Task: estimate the PBEsol on rescaled r2SCAN geometries result for a free-standing (110) nanofilm (thickness 0.95 nm) of cubic AlSc (space group Pm-3m, cubic) (4-layer slab at 300 K, current in the [001] direction) (remark: not checked against measurements).
Answer: ballistic conductance per unit width G/W 5.27 G₀/nm, Sharvin conductance per unit area 0.431 ×10¹⁵ S/m², ratio of ballistic conductance per cross-sectional area to that of the bulk 1.16 and conductivity normalised by its bulk value at the same constant τ 0.920

Q: What does PBEsol on rescaled r2SCAN geometries give for a free-standing 2.96 nm thick (110) film of Rh (space group Fm-3m) (22 atomic layers, 300 K, current along [1-10]) (remark: not checked against measurements; functionals differ widely on its moments)?
A: The ballistic conductance per unit width G/W is 66.9 G₀/nm, the Sharvin conductance per unit area is 1.76 ×10¹⁵ S/m², the ratio of ballistic conductance per cross-sectional area to that of the bulk is 0.758 and the conductivity normalised by its bulk value at the same constant τ is 0.613.

Task: estimate the r2SCAN on rescaled PBEsol geometries result for a free-standing (0001) nanofilm (thickness 1.19 nm) of hexagonal Co (space group P63/mmc, hexagonal) (slab of 6 atomic layers, ordered O adlayer (9.6 atoms/nm²) on the top surface, 300 K, transport along [1-100]) (remark: not checked against measurements).
Answer: ballistic conductance per unit width at E − E_F = -0.2 eV 12.5 G₀/nm, ballistic conductance per unit width at E − E_F = -0.1 eV 12.1 G₀/nm, ballistic conductance per unit width at E − E_F = +0.1 eV 13.3 G₀/nm and ballistic conductance per unit width at E − E_F = +0.2 eV 14.4 G₀/nm

Q: What does PBEsol on rescaled r2SCAN geometries give for a free-standing 0.81 nm thick (101) film of Al3Hf (space group I4/mmm) (D022 structure, 9 atomic layers, both faces Al-terminated and cut 0.90 Å above the next Al layer, 300 K, current along [1-1-1]) (remark: not checked against measurements; partly reconstructed from the ideal cut)?
A: The ballistic conductance per unit width G/W is 3.12 G₀/nm, the Sharvin conductance per unit area is 0.300 ×10¹⁵ S/m², the ratio of ballistic conductance per cross-sectional area to that of the bulk is 0.619 and the conductivity normalised by its bulk value at the same constant τ is 0.478.

Q: What does DFT (r2SCAN) give for a free-standing (010) nanofilm (thickness 1.17 nm) of orthorhombic NiSi (space group Pnma, orthorhombic) (slab of 7 atomic layers, ordered Cl adlayer (3.5 atoms/nm²) on the top surface, 300 K, transport along [100]) (remark: not checked against measurements)?
A: The ballistic conductance per unit width at E − E_F = -0.2 eV is 7.22 G₀/nm, the ballistic conductance per unit width at E − E_F = -0.1 eV is 7.65 G₀/nm, the ballistic conductance per unit width at E − E_F = +0.1 eV is 8.80 G₀/nm and the ballistic conductance per unit width at E − E_F = +0.2 eV is 8.50 G₀/nm.

Q: What does DFT (r2SCAN) give for a free-standing (001) nanofilm (thickness 1.14 nm) of tetragonal TaP (space group I41md, tetragonal) (8 atomic planes, different top and bottom terminations (top: Ta), ordered array of 9 Cl adatoms per nm² on the upper surface, at 300 K, current flow in the poorer-conducting in-plane ⟨100⟩ direction) (remark: not checked against measurements)?
A: The ballistic conductance per unit width at E − E_F = -0.2 eV is 4.89 G₀/nm, the ballistic conductance per unit width at E − E_F = -0.1 eV is 4.24 G₀/nm, the ballistic conductance per unit width at E − E_F = +0.1 eV is 2.34 G₀/nm and the ballistic conductance per unit width at E − E_F = +0.2 eV is 1.84 G₀/nm.

Task: estimate the PBEsol + non-self-consistent spin-orbit coupling on rescaled r2SCAN geometries result for a free-standing (100) nanofilm (thickness 2.9 nm) of cubic Al2Au (space group Fm-3m, cubic) (thickness 19 atomic layers, two Al-terminated surfaces, T = 300 K, I ∥ [011]) (remark: not checked against measurements).
Answer: ballistic conductance per unit width G/W 23.4 G₀/nm, Sharvin conductance per unit area 0.625 ×10¹⁵ S/m², ratio of ballistic conductance per cross-sectional area to that of the bulk 0.940 and conductivity normalised by its bulk value at the same constant τ 0.683